Computed values

1. Na2RuF6 (P42/mnm): r2SCAN shifted to the HSE06 gap computed offset of the absorption onset above the band gap 0.82 eV, direct optical absorption onset E_onset at 10 μm⁻¹ 6.33 eV, direct absorption coefficient at 589 nm 0.00 per μm, photovoltaic efficiency limit of a 0.5 μm film from direct optical transitions 1.0 %
2. PaOSeI (R3m): r2SCAN+rVV10 shifted to the HSE06 gap computed offset of the absorption onset above the band gap 0.17 eV, direct optical absorption onset E_onset at 10 μm⁻¹ 1.95 eV, direct absorption coefficient at 589 nm 15 per μm, photovoltaic efficiency limit of a 0.5 μm film from direct optical transitions 24.9 %
3. Na2TlPaTe4 (P2/m): r2SCAN+rVV10 shifted to the HSE06 gap computed offset of the absorption onset above the band gap 0.60 eV, direct optical absorption onset E_onset at 10 μm⁻¹ 2.06 eV, direct absorption coefficient at 589 nm 11 per μm, photovoltaic efficiency limit of a 0.5 μm film from direct optical transitions 16.9 %
4. CrNb2O6 (P42/mnm): r2SCAN+U shifted to the HSE06 gap computed offset of the absorption onset above the band gap 0.26 eV, direct optical absorption onset E_onset at 10 μm⁻¹ 1.91 eV, direct absorption coefficient at 589 nm 9.3 per μm, photovoltaic efficiency limit of a 0.5 μm film from direct optical transitions 24.5 %
5. Rb2ZrTiS5 (Cmc21): r2SCAN+rVV10 shifted to the HSE06 gap computed offset of the absorption onset above the band gap 0.10 eV, direct optical absorption onset E_onset at 10 μm⁻¹ 2.80 eV, direct absorption coefficient at 589 nm 0.00 per μm, photovoltaic efficiency limit of a 0.5 μm film from direct optical transitions 8.4 %
6. SrIrIO6 (P312): r2SCAN shifted to the HSE06 gap computed offset of the absorption onset above the band gap 0.32 eV, direct optical absorption onset E_onset at 10 μm⁻¹ 2.63 eV, direct absorption coefficient at 589 nm 0.00 per μm, photovoltaic efficiency limit of a 0.5 μm film from direct optical transitions 9.2 %
7. C5H3CuIN3S (P21/c): r2SCAN+rVV10 shifted to the HSE06 gap computed offset of the absorption onset above the band gap 0.13 eV, direct optical absorption onset E_onset at 10 μm⁻¹ 3.97 eV, direct absorption coefficient at 589 nm 0.00 per μm, photovoltaic efficiency limit of a 0.5 μm film from direct optical transitions 10.9 %
8. Zn7Sb2O12 (C2/c): r2SCAN shifted to the HSE06 gap computed offset of the absorption onset above the band gap 0.95 eV, direct optical absorption onset E_onset at 10 μm⁻¹ 4.42 eV, direct absorption coefficient at 589 nm 0.00 per μm, photovoltaic efficiency limit of a 0.5 μm film from direct optical transitions 1.8 %